Calculated properties

| Compound | Symmetry | Functional | Result |
|---|---|---|---|
| ZnPt3 | C2/m, No. 12 | r2SCAN | number of electrons in occupied 5d states per Pt atom 9.1; barycentre of the filled part of the Pt 5d band referenced to the Fermi energy -3.36 eV; number of electrons in occupied 3d states per Zn atom 10; barycentre of the filled part of the Zn 3d band referenced to the Fermi energy -7.36 eV |
| TiBi3Tl3Se8 | R-3m, No. 166 | r²SCAN+rVV10 | average partial charge on thallium by Bader partitioning 0.58 e; average partial charge on bismuth by Bader partitioning 1.15 e; average partial charge on titanium by Bader partitioning 1.76 e; average partial charge on selenium by Bader partitioning -0.87 e |